| crystal | system | method | remark | result |
|---|---|---|---|---|
| SiO₂(101) (α-cristobalite, 4.9 NH₂/nm²) | gain peak (mostly the twist of CH2 bonded to C and N) in the infrared difference spectrum (after less before, reacting groups only, field normal to the surface, 20 cm-1 line width) of the step N-H* + Hf(NEtMe)4 → N-Hf(NEtMe)3* + HNEtMe, lateral cell size 1.6 nm² | r²SCAN+rVV10 | such values missed their lab check in r2SCAN+rVV10; one of several forms of this termination; the product may have lower forms | harmonic frequency 1329 cm-1 |
| H/Si(110) (H-capped everywhere but the reacting site) | band of the antisymmetric deformation of CH3 bonded to Si (2 modes per cell) at the reacting site after the step SiH3CH3(g) → SiH2CH3* + H* (at two bonded surface atoms (bare Si and bare Si)), lateral cell size 1.3 nm² | PBEsol | the product may have lower forms | harmonic vibrational frequency (intensity-weighted average) 1376 cm-1 |
| NH₂/NH-terminated β-Si₃N₄(0001) (6.0 NH₂ nm⁻², 6.0 NH nm⁻²) | band of the rock of NH2 bonded to Si (one mode per cell) at the reacting site before the step N-H* + SiH3(NiPr2) → N-SiH3* + HNiPr2, lateral cell size 1.5 nm² | PBEsol | such values missed their lab check in r2SCAN+rVV10; less sure, as it couples to atoms that were held | harmonic frequency 849 cm-1 |
| 4H-SiC | N interstitial defect next to a Ti-on-Si substitution (Nᵢ–Ti_Si), 4H polytype, charge -1, Cs symmetry, local vibrational mode: the highest of 4, an asymmetric C-N-Si stretch | PBEsol at r²SCAN's lattice | - | harmonic vibrational frequency 1406 cm-1 |
| α-Al₂O₃ | C-on-O substitution next to a C-on-Al substitution (C_O–C_Al), charge +3, C1 symmetry, local vibrational mode: the highest of 4, shared by the defect's C and C | RPBE at r²SCAN's lattice | its lab check passed, but had no case like this; the structure may be metastable in r2SCAN | harmonic vibrational frequency 1293 cm-1 |
| hydroxylated m-HfO₂(1̄11) surface (OH coverage: 2.3 nm⁻² terminal, 2.3 nm⁻² bridging) | band of the antisymmetric Hf-O stretch of O bonded to C and two Hf (mixed with the skeletal bend at Hf bonded to seven O; one mode per cell) at the reacting site after the step O-H* + Hf(OMe)4 → O-Hf(OMe)3* + MeOH, lateral cell size 1.3 nm² | rev-vdW-DF2 | such values missed their lab check in r2SCAN+rVV10; the product may have lower forms; less sure, as it couples to atoms that were held | harmonic frequency 467 cm-1 |
| AlN(0001), with OH on three in four of the top Al atoms and H2O on the rest | band of the Al-O stretch of OH2 bonded to Al (mixed with the motion of the slab's own bonds; 2 modes per cell), 1.0 nm² cell | r²SCAN+rVV10 | the slab has an unscreened polarization field; noisy force constants | harmonic vibrational frequency (intensity-weighted average) 606 cm-1; harmonic freq. (deuterated, H → D) 588 cm-1 |